1. alpha-quartz SiO2 (P3221), Ga on Si's site next to Ge on Si's site, charge +1, spin 1, about C1 symmetry: r2SCAN on HSE06 geometries sum of Ga atomic spin populations -0.02 electrons, sum of Ge atomic spin populations -0.01 electrons, sum of O atomic spin populations 2.06 electrons, sum of Si atomic spin populations -0.03 electrons